Simulation summary

InO (indium oxide) (space group I4/mmm) was studied in r2SCAN, where its highest polar LO phonon frequency equals 523 cm-1.

cubic RuSe$_{2}$ was studied in r2SCAN, where its highest polar LO phonon frequency equals 304 cm-1.